First-principles data

WMoN (I-4m2) (on the lattice of TiMoN) was studied in DFT-PBEsol, where its mean density of states in a window of roughly ±0.2 eV centred on E_F equals 0.639 states/eV per atom, its direction-averaged ω_p equals 5.313 eV, its bare in-plane plasma frequency ω_p,ab equals 5.641 eV, its unscreened plasma frequency along c equals 4.589 eV, its direction-averaged resistivity scaling figure of merit (ρ_0λ) equals 8.071 10⁻¹⁶ Ω m² and its in-plane ρλ product equals 7.247 10⁻¹⁶ Ω m².
Within DFT-PBEsol, RuIrAlCu (P3m1) is found to have a Debye temperature from elastic wave velocities of 424.3 K.